* As$_{2}$Se$_{3}$ (C2/m), Gd incorporated on the As sublattice (GdAs), on the 4i site with 6 Se neighbours at a mean 2.68 Å: r²SCAN+rVV10 distance from the Gd atom to its nearest neighbour, Se (charge 0) 2.83 Å, displacement of the Gd atom from the lattice site (charge 0) 0.20 Å